Computed values

CrPd$_{6}$Ta (P4/mmm, tetragonal) was studied in r2SCAN, where its DOS(E$_{F}$) equals 0.39 per eV per atom.

Fe$_{6}$Ga$_{6}$Lu (Immm, orthorhombic) was studied in r2SCAN, where its DOS(E$_{F}$) equals 0.39 per eV per atom.

Within r2SCAN, AsNbOY (P4/nmm, tetragonal) is found to have a DOS(E$_{F}$) of 0.40 per eV per atom.

Within r2SCAN, Cr$_{2}$IrNi (P4/mmm, tetragonal) is found to have a DOS(E$_{F}$) of 0.72 per eV per atom.

Ag$_{3}$Yb$_{5}$ (I4/mcm, tetragonal) was studied in r2SCAN, where its DOS(E$_{F}$) equals 0.97 per eV per atom.

Ca$_{2}$SiZn (P2$_{1}$/m, monoclinic) was studied in r2SCAN, where its DOS(E$_{F}$) equals 0.12 per eV per atom.

Within r2SCAN, LaNi2Zn (R-3m) is found to have a DOS(E$_{F}$) of 0.54 per eV per atom.

Within r2SCAN, AuBiPdRh (F$\bar{4}$3m, cubic) is found to have a DOS(E$_{F}$) of 0.74 per eV per atom.